Simulation summary

According to PBEsol, Si substituting for Al in Ti3ZnAl2 (P4/mmm) (1 in 18) has an electronic DOS in a window of about ±0.4 eV centered on the Fermi energy of 0.901 states/eV per atom.
According to BEEF-vdW, Rh substituting for Mo in D019 MoCo3 (P63/mmc) (1 in 6) has an electronic DOS in a window of about ±0.4 eV centered on the Fermi energy of 1.015 states/eV per atom, a spin polarisation near the Fermi level of -2.50 %, a total magnetization of the cell of 10.37 μB and a largest atomic spin magnetic moment of 0.756 μB.